Within r²SCAN+rVV10, tetragonal (P42/nmc) HfO2:Eu with Eu at a cation-site fraction of 6.25% and compensating V_O at an O-site fraction of 1.56% (stress-free, Hf30Eu2O63 SQS supercell, one configuration) (remark: the tetragonal cell is distorted, and is tetragonal only on average) is found to have an effective coordination number of Eu of 7.8, a mean bond length around Eu of 2.366 Å, an effective coordination number of Hf of 6.6, a mean bond length around Hf of 2.134 Å, an effective coordination number of O of 3.4 and a mean bond length around O of 2.145 Å.